Within transition-state theory on rev-vdW-DF2//r2SCAN+rVV10 (no better than guessing on published processes), the initial uptake of tricarbonyl(trimethylenemethane)ruthenium after the inhibitor acetic acid (100 Pa; a layer with a one-molecule gap in each cell wherever it stays) on clean Ru(0001) surface versus an a-Al<sub>2</sub>O<sub>3</sub> surface with 7.2 OH groups per nm² (precursor supplied at 10 Pa) (remark: this method missed its lab check on sticking probabilities; first steps on ideal surfaces, not a film's selectivity; one patch of a glass that a learned potential made; the slab has a lower form; this approach missed its lab check on selectivity; uptake on Al2O3 is rough; uptake on Ru(0001) is rough) is found to have a log10 of the uptake rate on Ru(0001) over that on Al2O3 (150 °C) of -3.7, a log10 of the uptake rate on Ru(0001) over that on Al2O3 (250 °C) of -2.9 and a log10 of the uptake rate on Ru(0001) over that on Al2O3 (350 °C) of -2.4.